Calculated properties

α-cristobalite SiO2(101) with 4.9 single silanols per nm², Cu atom (in C5H12CuNO; bonded to O and N, and to 2 O of the surface) of the adsorbed product of the step O-H* + Cu(dmap)2 → O-Cu(dmap)* + Hdmap (dmap = 1-dimethylamino-2-propoxo), coverage 0.61 per nm²
functional: PBEsol ΔSCF on r2SCAN+rVV10 geometries
remark: not checked against measurements; the product may have lower forms; about the mean of a spin-split line; less sure for a transition metal in a compound
core-level Cu 2p3/2 binding-energy shift (relative to Cu bonded to 2 O and 2 C in gaseous Cu(hfac)(vtms)): -0.21 eV

bare Cu2O(111) surface, surface Cu atom (bonded to O, and to Cl of the adsorbate; 0.6 Å below the adsorbate-free surface's top heavy atom) beside reacted Si2Cl6 (split into Cl4Si2 (on Cu and O) and 2 × Cl (on Cu)), surface coverage 0.81 nm⁻²
functional: PBEsol ΔSCF on r2SCAN+rVV10 geometries
remark: its lab check passed, but had no case like this; another termination may be more stable; the surface is metastable, as it has a lower form; other products may be lower; less sure for a transition metal in a compound
core-level Cu 2p3/2 binding-energy shift (relative to the substrate's own line): 0.02 eV